Crystal  Symmetry  Case  Functional  Remark  Result
Ag4 Cd2 Ge1 S8 Si1  Pm, No. 6  ε_biax = +2% in the (001) plane  hybrid DFT (HSE06)  -  theoretical lowest direct bandgap 1.995 eV; energy difference ΔE with respect to the unstrained lattice 4.563 meV atom⁻¹; avg. in-plane stress (+ = tension) 1.613 GPa
Cu-In compound CuIn3  Pm-3m, No. 221  -  DFT (LDA)  doubtful: it includes the strain energy of another functional's geometry  ΔE_f 0.20 eV per atom
Ti-Fe-Sn compound Ti3Fe4Sn  P4/mmm, No. 123  using the Ti3Fe4Ga cell parameters  hybrid DFT (HSE06)  -  theoretical band gap 0.00 eV
Nb-Cr compound Nb5Cr  P4/mmm, No. 123  -  DFT (r2SCAN)  -  ρ_calc 8.476 g cm⁻³; mean distance to the closest neighbouring atom 2.767 Å; cell parameter a 3.211 Å; lattice parameter c 9.818 Å; mean Cr-site bond distance (CN = 8) 2.717 Å
Ca1 O3 Sb1  R-3, No. 148  -  rev-vdW-DF2  -  V/N 14.3 A^3/atom
Mn1 N2 Se2  C2/m, No. 12  UUD spin structure  rMS-RPBEl  doubtful  E − E(FM start) -20.50 meV per Mn atom
Ge2 Se1 Te1  P4/mmm, No. 123  under uniaxial strain of +0.5% in the [110] direction  rev-vdW-DF2  -  V/N 24.9 A^3/atom
Ti3MoSi4 (titanium molybdenum silicide)  Pm, No. 6  -  SevenNet-l3i5 (machine-learned potential)  -  shear modulus (VRH average) 74.54 GPa; Young's modulus (Voigt–Reuss–Hill average) 196.1 GPa; Hill-averaged Poisson ratio 0.316; polycrystalline longitudinal sound velocity 7.470 km/s; transverse acoustic velocity v_T in polycrystalline form 3.878 km/s; θ_D from elastic constants 527.1 K